Calculated properties

- MoOCl4(a) → MoOCl3(a) + Cl(a) on Si-terminated Mo3Si(110) predosed to a coverage of 5.2 I atoms/nm², A = 1.35 nm²: optB88-vdW//rev-vdW-DF2 (remark: the same calculation in rev-vdW-DF2 missed its lab check on clean surfaces' barriers; only an estimate, as no saddle converged) activation barrier relative to the adsorbed reactant 0.52 eV
- reaction HI* → H* + I* on Ru(0001) precovered with 2.9 tmm per nm², 1.02 nm² cell, tmm: trimethylenemethane: rev-vdW-DF2 (remark: this method missed its lab check on clean surfaces' barriers; any barrier to entering the layer is left out) saddle-point energy with respect to the gaseous reactant -0.03 eV
- HO2⁻ oxidation of the Si–C bond of the low-k organosilicate model cluster Si(OH)2F–CH3 in water, reactants plus 3 explicit H2O, etchant conc. 1 M, multistep oxidative route: r2SCAN-D4/SMD//B3LYP-D4 (remark: this method missed its lab check) free energy of activation ΔG_act (25 °C, max. rise from reactants or any prior minimum) 67.2 kJ mol⁻¹, log10 of the Eyring rate constant per bond (s⁻¹) at 25 °C and 1 M etchant 1.0
- yttrium-doped tetragonal HfO2 (P42/nmc) with a dopant cation fraction of 12.5%, compensating oxygen vacancies at a site fraction of 3.12% and the dopants filling neighboring cation planes one by one along the polar phase's c direction, no external stress, supercell composition Hf28Y4O62: DFT-PBEsol (remark: the same calculation in r2SCAN+rVV10 missed its lab check; a more distorted form of the stress-free polar phase is lower; the tetragonal cell is distorted, and is tetragonal only on average) E − E_Pca2_1 -26.9 meV per formula unit
- hydroxylated (001) surface of anatase TiO2 with 4.7 terminal OH groups per nm², Si atom (in C7H18NSi, which has no bond to the surface; bonded to N and 3 C) of reacted trimethyl(pyrrolidino)silane (turned into C7H18NSi (with H from the slab, with no bond to the surface)), adsorption density 0.78 nm⁻²: PBEsol ΔSCF on r2SCAN+rVV10 geometries (remark: its lab check passed, but had no case like this; the real surface's full reconstruction is left out; other products may be lower) Si 2p3/2 core-level binding energy (CLBE, from the surface's pre-adsorption vacuum level, aligned to one measured peak) 107.24 eV
- amorphous In-Ga-Zn-O (In:Ga:Zn = 3:1:2), O atom (bonded to 3 In and 1 Zn; 2.60 Å from the defect) at interstitial H (charge -1; as a hydroxyl; nearest metals Zn at 2.6 Å, In at 2.8 Å, Ga at 2.8 Å, In at 2.8 Å and Zn at 2.9 Å): LAK on r2SCAN geometries (remark: such values missed their lab check; a learned potential made the glass; it may ionize in a larger cell; metals trap two of the electrons, and in HSE06 such forms are almost never as stable as charge +1) ¹⁷O quadrupole coupling constant (C_Q) -1.87 MHz
- surface-fluorinated monoclinic HfO2(-111) (F coverage: 18.3 atoms/nm²), reaction Hf(HCOO)3* + F* + HCOOH(g) → Hf(HCOO)4* + HF(g) at a top Hf atom (originally bonded to 6 F; already out on the surface, 6.3 Å from its lattice site), surface: rebuilt, cell area: 1.31 nm²: RPBE//r2SCAN+rVV10 (remark: not checked against measurements; includes a rearrangement of the surface; the last uptake includes an O atom's return to its site; the surface has many rebuilt forms, and lower ones may exist; the surface is metastable, as it has a lower form) reaction energy of ligand uptake -0.42 eV
- gaseous Mo(NtBu)Br2, name: dibromo(tert-butylimido)molybdenum: binary-encounter-Bethe (BEB) theory on G0W0 levels//ωB97X-D3(BJ) (remark: not checked against measurements) total EI cross section (70 eV) 27.3 Å², total EI cross section (100 eV) 26.1 Å², total EI cross section (200 eV) 20.3 Å², total EI cross section (500 eV) 11.7 Å², total EI cross section (1000 eV) 7.03 Å²
- amorphous In-Ga-Zn-O (In:Ga:Zn = 1:2:1), O atom (bonded to 2 In, 1 Ga and 1 Zn; 2.66 Å from the defect) at an O vacancy (charge +2; the missing O was bonded to 1 In and 2 Zn; nearest metals Zn at 2.0 Å, In at 2.0 Å, Zn at 2.1 Å, Ga at 3.5 Å and In at 3.7 Å): DFT-r2SCAN (remark: not checked against measurements; a learned potential made the glass; includes a lasting rearrangement of the glass; without the cell's charged background, about 0.2 eV higher per unit of positive charge; with the core hole its sign may differ) initial-state O 1s core-level shift (CLS) from the mean O binding energy in the defect-free film 0.57 eV, defect-induced initial-state shift in the O 1s binding energy of the same atom 0.55 eV
- wurtzite ZnO doped with Sc (8.33% of cation sites), charge-compensated by cation vacancies (4.17% of cation sites), σ = 0, single SQS configuration, Zn42Sc4O48: r2SCAN+rVV10 (remark: this method missed its lab check) optical dielectric constant normal to the c-axis 4.12, ε_∞,∥ 4.16
- AlGa3P4 (P-43m, cubic), Ag-for-Ga substitution, atomically ordered alloy: DD-RSH-CAM emission bandwidth at 300 K for electron capture by a center of charge -1 0.24 eV
- a-ZrO2 on a-Al2O3, O atom (bonded to 2 Zr at 1.97 to 2.00 Å with an angle of 142°; 5.4 Å from the defect's centre; 5.1 Å into the amorphous ZrO2 from the other interface) at an O vacancy (charge 0; 1.8 Å into the amorphous ZrO2 from the interface) in a stack: HSE06 ΔSCF (remark: atoms' shifts narrowly missed their lab check; one small model of the interface) O 1s chemical shift from the average binding energy in the bulk-like region of the amorphous ZrO2 in the absence of the defect -0.42 eV
- GeO2 in the amorphous state, reaction Ge-O + CH3OH → Ge-OCH3 + H-O of one molecule with one Ge-O bond, product of attack on a representative 1.76 Å Ge–O bond, attacked Ge initially coordinated by 4 O, leaving O by 2 Ge at 126° to that bond: r2SCAN+rVV10 (remark: a learned potential made the glass; the attacked bond doesn't fully break) Bader charge on Ge at the site of attack 2.49 e, atoms-in-molecules (AIM) net charge of the leaving oxygen -1.27 e, net atomic charge of the molecule's O from Bader analysis -1.17 e, Bader charge on the transferred H atom 0.67 e
- amorphous InGaO_x (In/Ga = 2/1), nearest metal to an H on metal at interstitial H (charge -1): r2SCAN ΔSCF (remark: not checked against measurements; a learned potential made the glass; some sites include a lasting rearrangement of the glass; most sites probably have a lower form) dispersion (1 s.d.) of indium 3d core-level shifts among the 21 such sites occupied by indium 0.27 eV
- AlN(0001) with 75% F coverage relative to the top-layer Al sites, surface Al atom (bonded to F and 3 N; 1.8 Å below the adsorbate-free surface's top heavy atom; Al-F 1.66 Å, Al-N 1.87 to 1.90 Å; one of 2 alike) beside intact adsorbed AlCl3, adsorption density 1.00 nm⁻²: r2SCAN on r2SCAN+rVV10 geometries (remark: the slab has an unscreened polarization field; partly dissociated, with a bond stretched by over 18%; at best metastable, as a reacted form is lower; a bond of the surface opens) Al Bader charge (ground state) 2.43 e, Bader charge on core-ionised Al, counting the hole's positive charge 2.80 e, difference between the highest and lowest initial-state Al 2p3/2 shifts of like atoms 0.19 eV
- detachment of the acac ligand from Al(C2H5)2(acac)* on NiAl(100) (Al-terminated), acac: acetylacetonate: optB88-vdW//rev-vdW-DF2 (remark: the same calculation in rev-vdW-DF2 missed its lab check; only an estimate, as no saddle converged) activation barrier relative to the adsorbed reactant 1.08 eV, saddle-point energy with respect to the gaseous reactant -2.29 eV
- homogeneous gas-phase protolytic reaction between HfI4 and HBr producing HfBrI3 and HI: transition-state theory with Eckart tunneling on CCSD(T)//ωB97X-D3(BJ) (remark: the same calculation in ωB97M-V missed its lab check on rates; its basis overbinds saddles with such heavy atoms, so the barrier is probably too low) base-10 logarithm of the limiting high-pressure rate constant k_∞ in cm³ molecule⁻¹ s⁻¹ at 100 °C -16.0, base-10 logarithm of the limiting high-pressure rate constant k_∞ in cm³ molecule⁻¹ s⁻¹ at 200 °C -15.2, base-10 logarithm of the limiting high-pressure rate constant k_∞ in cm³ molecule⁻¹ s⁻¹ at 300 °C -14.6, base-10 logarithm of the limiting high-pressure rate constant k_∞ in cm³ molecule⁻¹ s⁻¹ at 400 °C -14.2
- amorphous InGaZnO4 with a surface OH density of 6.9 nm⁻², band of the O-H stretch of hydrogen-bonded OH bonded to Ga (one mode per cell) at the reacting site before the step O-HfCl3* + H2O → O-HfCl2(OH)* + HCl (earlier: HfCl4 binds at O-H and loses Cl as HCl), simulation cell of 1.2 nm²: r2SCAN+rVV10 (remark: not checked against measurements; one small patch, and a learned potential made the glass; other bonds also changed, which the equation doesn't show) infrared band strength per cell for out-of-plane polarisation 0.9 km/mol
- an As vacancy near the interface of Al2O3 on As-terminated In0.5Ga0.5As(001), 9.7 Å into the In0.5Ga0.5As from interface 1, the upper As-terminated (001) face of In0.5Ga0.5As against Al2O3, at a site bonded to 2 Ga + 2 In: DFT-HSE06 (remark: one site in one model; one charge is only metastable; this method missed its lab check) +3/+1 trap level above the In0.5Ga0.5As valence band edge -0.28 eV, energy from the +3/+1 defect transition level up to the In0.5Ga0.5As CBM 0.80 eV, trap energy E_T − E_V for the +3/+1 transition, with respect to the a-Al2O3 valence band 3.78 eV, E_C − E_t (+3/+1, a-Al2O3) 1.66 eV, +2/+1 trap level above the In0.5Ga0.5As valence band edge -0.58 eV, energy from the +2/+1 defect transition level up to the In0.5Ga0.5As CBM 1.10 eV
- Ta-doped InGaZnO4 (R3m, 11.1% of Ga sites substituted, 1.4×10²¹ cm⁻³), gallium and zinc occupying different crystal layers, neutral dopant superlattice, r2SCAN cell parameters of the undoped host, site symmetry m (C_s), SOC excluded: HSE06 on r2SCAN geometries (remark: this method missed its lab check; another form is close in energy, and other methods may prefer it) rigid-band blue shift of the absorption edge of the undoped host at the same electron density 1.902 eV, m*_opt (undoped host, rigid bands, same electron concentration) 0.619 m_e, unscreened Drude plasma frequency of the pure host with equivalent rigid-band electron doping 2.46 eV
- clean Cu(100) surface, surface Cu atom (bonded to 8 Cu, and to Cl of the adsorbate; 0.1 Å above the adsorbate-free surface's top heavy atom; one of 3 alike) beside reacted HCl (split into Cl (on Cu) and H (on Cu)), adsorption density 0.99 nm⁻²: r2SCAN+rVV10 (remark: other products may be lower) shortest Cu–Cu bond 2.47 Å, longest Cu–Cu bond 2.59 Å, interatomic distance of the Cu-Cl bond (substrate to adsorbate) 2.45 Å
- thermal ALD of TiSi2 on Si/Ti-terminated C54-TiSi2(131) (axes a < b < c) from Ti(CH3)2Cp2, then SiHCl3, then H2, doses: 10 Pa for 2 s then 100 Pa for 10 s then 100 Pa for 10 s, with 5 s purges: a mean-field microkinetic model on rev-vdW-DF2 (worse than guessing on published processes) (remark: this model missed its lab check; the model has no sink for the precursor's carbon, so any that stays limits growth; some by-products' volatility is assumed; no growth of TiSi2, with solid SiC favoured; that may be false, as this functional puts deposition too far uphill) net Si loading per cycle at T = 200 °C 0.00 atoms/nm², net Ti loading per cycle at T = 200 °C 0.00 atoms/nm², net Si loading per cycle at T = 300 °C 0.029 atoms/nm², net Ti loading per cycle at T = 300 °C 0.015 atoms/nm²
- H-terminated Si(100)-(2×1) (one H per dimer atom), etch step (*Si)2(*SiH)Si• + BCl3(g) → (*Si)2(*SiH)SiCl + BCl2(g) (the dangling bond taking Cl from BCl3), in-plane cell area of 1.18 nm²: RPBE//r2SCAN+rVV10 (remark: not checked against measurements) initial-state adsorption energy E_ad (negative for binding) 0.28 eV, reaction energy from separated reactants to separated products 0.92 eV, energy change on forming the adsorbed products from the separated reactants 1.06 eV, desorption energy of the gas-phase product -0.14 eV
- CaMgSi2O6 in the amorphous state, reaction Mg-O + NH3 → Mg-NH2 + H-O of one molecule with one Mg-O bond, at one 2.1 Å bond picked for a low transition state, with the attacked Mg bonded to 5 O, and the leaving O to 1 Si, 2 Mg and 1 Ca at angles of 94°, 96° and 163° to the bond, with the molecule beside it, before it reacts: r2SCAN+rVV10 (remark: a learned potential made the glass; other bonds change too) d(Mg–O) between the attacked and leaving atoms 3.12 Å, distance between the attacked Mg and the N of the molecule 2.11 Å, distance of the transferred hydrogen atom from the molecule's nitrogen atom 1.03 Å, distance between the leaving O and the transferred H 2.29 Å
- iridium(IV) oxide (IrO2) (P4_2/mnm, tetragonal), Ar(i) diffusion, fast axis [001], p(Ar) = 1 bar, dilute-limit approximation, compound formation neglected: r2SCAN + harmonic transition-state theory (remark: not checked against measurements; the small cell strains the saddle, raising its energy) log10 permeability in atoms/(m·s) at 100 °C -113.1, log10 permeability in atoms/(m·s) at 400 °C -56.1, log10 permeability in atoms/(m·s) at 800 °C -29.6
- H-covered Ge(110) surface, apart from the reacting sites, reaction SnH3* + H* → SnH2* + H2(g) (elimination from an adsorbed fragment; the group's H leaves with the other site's H) at two bonded surface atoms (Ge-SnH3 and Ge-H), surface supercell of 1.36 nm²: RPBE//r2SCAN+rVV10 (remark: not checked against measurements) activation energy E_a 1.26 eV, energy barrier of the reverse surface reaction, from adsorbed products 0.47 eV
- interstitial H near the interface of HfO2 on GaN(0001), 1.1 Å into the amorphous HfO2 from interface 1, the Ga face, (0001), of GaN against HfO2, bonded to 1 O at charge +1, bonded to 1 Ga + 1 Hf at charge -1: DFT-HSE06 (remark: one site in one model; shallow levels aren't counted) equilibrium defect charge state across the full band gap of GaN 1 e
- metallic rhodium (Rh) (Fm-3m, cubic), random substitution of rhodium by titanium, defect-to-lattice-site ratio 5.8:100: LDA on PBEsol geometries electronic density of states at the Fermi energy, N(E_F) 1.2 states/(eV atom)
- La2O3 in the amorphous state, reaction La-O + H2 → La-H + H-O of one molecule with one La-O bond, avg. over 2 typical bond sites: r2SCAN on r2SCAN+rVV10 geometries (remark: barely checked against measurements; a learned potential made the glass; probably about 0.2 eV too low, to judge by coupled cluster on molecules; the search is unsure in glasses with a metal; many such bonds gave no path; the molecule may have easier ways to react; at some sites the attacked bond doesn't fully break; the product is barely a minimum; at some sites it includes a lasting rearrangement of the glass) ΔE‡ (relative to the separated gas molecule and glass) 0.99 eV
- HfSiO4 in the amorphous state, reaction Si-O + HBr → Si-Br + H-O of one molecule with one Si-O bond, one 1.6 Å bond screened for low saddle-point and product energies, nearest neighbours 4 O for the attacked Si and 2 Si for the leaving O, whose bond angle is 130°: PBE0-D3(BJ) on r2SCAN+rVV10 geometries (remark: a learned potential made the glass; the attacked bond doesn't fully break) calculated cell bandgap at the Γ point after the reaction 6.69 eV
- gas-phase dissociative electron attachment e⁻ + CuF(hfac) → CuF⁻ + hfac, hfac: hexafluoroacetylacetonato: ωB97M-V//ωB97X-D3(BJ) (remark: not checked against measurements) 0 K thermochemical limit for the reaction 2.00 eV
- RhAl (Pm-3m), Zn migration by the vacancy mechanism, on Rh's site, paired with a vacancy of Rh, rich limits set by the pure elements or spontaneous vacancies, ignoring other compounds: PBEsol on r2SCAN geometries (remark: the same calculation in r2SCAN missed its lab check; an upper bound; diffusion in real samples may be far faster) Rh-rich activation energy for diffusion via equilibrium vacancies 5.31 eV, Al-rich activation energy for diffusion via equilibrium vacancies 3.37 eV